First-principles data

A (100) slab of molybdenum silicide Mo5Si3 in No. 140 (outer planes as cut: Mo2Si2/Mo2/Si2/Mo2 at depths of 0.0/0.7/1.6/2.2 Å, axes: 9.7 × 9.7 × 4.9 Å) was studied in optB88-vdW//rev-vdW-DF2 (remark: not checked against measurements), where its E_vac − EF equals 5.01 eV.

An In atom (with a share of the trapped electrons; neighbours O at 2.06, 2.14 and 2.25 Å; nearest metal Ga at 2.68 Å; 2.27 Å from the defect) at an O vacancy (charge 0; the missing O was bonded to 1 In, 1 Ga and 2 Zn; nearest metals Ga at 1.8 Å, In at 2.3 Å, Zn at 2.5 Å, Zn at 2.5 Å and Zn at 3.2 Å) in non-crystalline InGaZnO4 was studied in HSE06 on r2SCAN geometries (remark: such values missed their lab check, which had only other elements; a learned potential made the glass), where its ¹¹⁵In C_Q equals -446 MHz and its EFG tensor asymmetry equals 0.45.

the aqueous conversion of [Ga(C5H7O2)(OH)(H2O)3]⁺ (octahedral, singlet, ligand bound by 2 carbonyl O) to [Ga(C5H7O2)(OH)(H2O)2]⁺ (trigonal bipyramidal, singlet, ligand bound by 2 carbonyl O) (balanced by liquid water; ligand, in any protonation state: acetylacetonate) was studied in r2SCAN-D4/SMD//B3LYP-D4 with no outer waters (remark: not checked against measurements), where its change in standard Gibbs free energy at 25 °C equals 15.5 kJ mol⁻¹.

Within HSE06 on r2SCAN geometries, substitutional Cd on the In sublattice at an anti-phase boundary on (110) in indium phosphide InP in No. 216 (after sliding sideways from the ideal structure, charge -1) (remark: not checked against measurements; the reference site may not be converged) is found to have a segregation energy at the site closest to the fault plane (negative = bound) of 0.173 eV and a segregation energy at the lowest-energy site near the fault (negative = bound) of -0.078 eV.

Within rev-vdW-DF2//r2SCAN+rVV10, tBuOH adsorbed on β-Si3N4(0001) with 6.0 NH2 and 6.0 NH per nm² (coverage 0.67 per nm², intact) (remark: not checked against measurements) is found to have an adsorption energy, defined as E(adsorbate/surface) − E(surface) − E(free adsorbate) of -0.52 eV.

Within DFT (PBEsol), the point defect V_{Au} in Au in No. 225 (remark: this method missed its lab check) is found to have an isotropic elastic dipole (positive for lattice expansion) of -7.3 eV.

Within ωB97M-V without VV10//ωB97X-D3(BJ), gaseous Ru(CO)4(CNMe) (name: tetracarbonyl(methyl isocyanide)ruthenium) (remark: not checked against measurements) is found to have an isotropic static electronic polarizability of 20.0 Å^3.

Within r2SCAN on r2SCAN+rVV10 geometries, an isolated slab with 6 metal-atom layers built from bulk P42/nmc HfO2 in the (101) orientation (indexed on a 3.6 × 3.6 × 5.2 Å cell, bare, doped with 1 Ba for Hf and 1 O vacancy per 45 Å² cell, dopants in the outermost cation layer) (remark: the same calculation in r2SCAN+rVV10 missed its lab check; the doped film is only metastable; includes the doped film's leaving its phase with the dopants in the middle) is found to have a segregation energy from the film's middle (negative if favorable) of -2.047 eV per Ba.

Within PBEsol ΔSCF on HSE06 geometries, an O atom (bonded to 2 Si at 1.59 to 1.63 Å with an angle of 154°; 2.6 Å from the defect's centre; 0.4 Å into the amorphous Si4O5N2 from the interface) at interstitial H (charge +1; 1.0 Å into the Si from the interface) in a stack of (001)Si/Si4O5N2 structure (remark: atoms' shifts narrowly missed their lab check; one small model of the interface) is found to have an oxygen 1s binding energy minus its average over the interior of the amorphous Si4O5N2 lacking the defect of 0.06 eV, an O 1s binding energy shift due to initial-state effects, relative to the line averaged over the interior of the amorphous Si4O5N2 before the defect is introduced of 0.81 eV and a final-state shift ΔEFS(O 1s) vs. the mean line inside a-Si4O5N2 without the defect of -0.75 eV.

Within r2SCAN+rVV10 on rescaled rev-vdW-DF2 geometries, O_Co in CoSi(100) (Co/Si-terminated, site depth 0.1 Å) (O relaxes off the site) (remark: the same calculation in rev-vdW-DF2 missed its lab check on pure metals; the slab may have a lower magnetic state; the clean slab may be magnetic) is found to have a substitution energy with O referenced to gas-phase H2O minus H2 and Co to ferromagnetic bulk Co of -0.33 eV.

Within ωB97X-D3(BJ), gaseous SiI2⁺ (doublet, cation of: diiodosilylene) is found to have a silicon–iodine distance (centre to ligand) of 2.325 Å and an I-Si-I bond angle of 123 °.

Within ωB97M-V//ωB97X-D3(BJ), gaseous V(OiPr)2⁻ (anion of: diisopropoxovanadium) is found to have a GS spin multiplicity of 3.